Calculations on monoclinic Tl₅AtCl₄ in C2/m, no. 12 with r2SCAN+rVV10 yield a hole mass (along b) of 0.49 m_e, a hole mass (along [10−1]) of 0.57 m_e and a hole mass (at 16° from [101]) of 0.76 m_e.
With r2SCAN+rVV10, we obtain for monoclinic MnScInSe₃ in P2₁/m, no. 11 a hole mass (normal to the bc plane) of 0.72 m_e, a hole mass (along b) of 1.0 m_e and a hole mass (along c) of 2.0 m_e.
Calculations on monoclinic TlSmSiSe₄ in P2₁/m, no. 11 with r2SCAN+rVV10 yield a hole mass (along b) of 0.43 m_e, a hole mass (at 17° from the normal to the ab plane) of 2.0 m_e and a hole mass (at 17° from a) of 2.5 m_e.
Calculations on orthorhombic NaB(OH)₄ in P2₁2₁2₁, no. 19 with r2SCAN meta-GGA yield a hole mass (along b) of 11 m_e, a hole mass (along c) of 12 m_e and a hole mass (along a) of 13 m_e.